Simulation summary

formula & symmetry & case & method & result & experiment \\
\hline
PtZn$_{7}$ & Fm-3m & Ni replacing Pt (Ni$_{\mathrm{Pt}}$), 1 in 4 & r²SCAN & near-Fermi-level density of states (DOS, window half-width ≈ 0.4 eV) 0.233 states/eV per atom & - \\
USb (uranium antimonide) & Fm-3m & - & r²SCAN+SOC & near-Fermi-level density of states (DOS, window half-width ≈ 0.4 eV) 1.333 states/eV per atom; largest local magnetic moment (spin contribution) 2.464 Bohr magnetons; magnitude of the largest atomic orbital magnetic moment 1.599 Bohr magnetons & ordered moment 2.8 μB (NaCl type, for U) \\